| compound | symmetry | method | result |
|---|---|---|---|
| silver platinum fluoride (AgPtF6) | P-1 | Boltzmann equation in r2SCAN | coherence fraction κ_C/(κ_P + κ_C) at room temperature from r2SCAN BTE calculations 20.21 %; average phonon broadening relative to mode frequency at room temperature from the BTE with the r2SCAN functional 4.91 % |
| MnV(P2O7)2 | P1 | r2SCAN+U | density ρ 2.97 g/cm3; energy relative to competing phases 28 meV atom⁻¹ |